compound	case	method	remark	result
Ru in place of Ti at the coincidence-lattice heterointerface of C54 TiSi2(001) and a graphene bilayer	substituting for Ti 3.7 Å from the interface plane, one solute atom per 0.59 nm², matched at 1:4 surface cells, rotated by 0.1°, graphene strained by -2.8% and -3.4%, with a the shortest axis and c the longest	r2SCAN+rVV10	not checked against measurements; an idealized interface, with no sites tried inside the graphene	energy of the segregated solute minus that of the solute on a substitutional site in bulk TiSi2 0.58 eV
substitutional W on a Si site at the C54 TiSi2(001)/Si-terminated 3C-SiC(111) coincidence interface	one solute atom per 0.59 nm², matched at 3:7 surface cells, rotated by 10.7°, SiC strained by 1.6% and 1%, with a the shortest axis and c the longest	DFT-PBEsol	not checked against measurements; an idealized interface, with no sites tried inside the SiC	impurity segregation energy at the most favourable site with respect to a substitutional lattice site in bulk TiSi2 (negative = exothermic) -2.56 eV
Ru-for-Ti substitutional defect at the coincidence heterointerface between C54 TiSi2(001) and bcc Ta(110)	substituting for Ti 3.4 Å from the interface plane, one solute atom per 1.18 nm², matched at 6:15 surface cells, rotated by 10.7°, Ta strained by 1.6% and 0.2%, with a the shortest axis and c the longest	DFT-r2SCAN	not checked against measurements; an idealized interface, with no sites tried inside the Ta	energy of the segregated solute minus that of the solute on a substitutional site in bulk TiSi2 -0.46 eV